- Cd3ZnTe4 (space group Pm): PET-OMAD-S+D3(BJ) (machine-learned potential) arithmetic mean of the Voigt and Reuss shear moduli 14.57 GPa, VRH-averaged elastic modulus E 39.60 GPa, ν_H 0.359, aggregate compressional wave velocity V_P 3.311 km s⁻¹, transverse wave speed c_T in a polycrystalline solid 1.553 km s⁻¹, θ_D from the mean sound velocity 165.0 K
- MgGeO3 (space group P2_1/m): rev-vdW-DF2 lowest zone-centre optic mode frequency (negative when imaginary) 83.59 cm⁻¹, average lattice thermal conductivity at room temperature 17.21 W/m-K, lattice thermal conductivity (κ_xx + κ_yy + κ_zz)/3 at room temperature with one isotope per element 17.75 W/m-K
- BaSn2O3 (space group C2/c): DFT (r2SCAN) (remark: doubtful) CBM effective mass 0.59 m_e
- MgY2F8 (space group C2/m), -1.5% uniaxial deformation along [010]: DFT-PBEsol ε(0) 9
- Al6P3AsSb2 (space group P3m1), +1% [0001] uniaxial strain, lateral dimensions fixed: LC-ωPBE calculated minimum direct band gap 5.417 eV
- CdGaSbTe (space group R3m), (0001) plane strained biaxially by +1.5%: DFT (LDA) cell volume per atom 31 Å³ per atom
- TaZrCGe (space group P-6m2): TM cell volume per atom 15 Å³ per atom
- TiAs2O6Br2 (space group P-3): G0W0+BSE n(589 nm) with excitonic effects 2.109
- ScW5 (space group P2/m): GAM calculated bandgap energy 0.0 eV
- SrMoF6 (space group P312): hybrid DFT (HSE06) cell volume per atom 17 Å³ per atom
- Ga5P2As2Sb (space group R3m), (10-10) plane strained biaxially by +0.5%: PET-OMAD-S (machine-learned potential) lowest zone-centre optic mode frequency (negative when imaginary) 37.64 cm⁻¹
- Mg2HfO4 (space group Fd-3m): DFT (r2SCAN) length of lattice vector a 8.582 Å, mass density 6.117 g/cm3, average nearest-neighbor distance 1.995 Å, minimum first-shell coordination distance d_min of O 1.957 Å, d_max from O to its first coordination shell 2.090 Å